DFT results

Compound & Space group & Functional & Volume per atom [Å³ per atom] \\
\hline
Ba2Zn2Ga2Cr7Sn2O22 & P-3m1, #164 & r²SCAN+U & 11.5 \\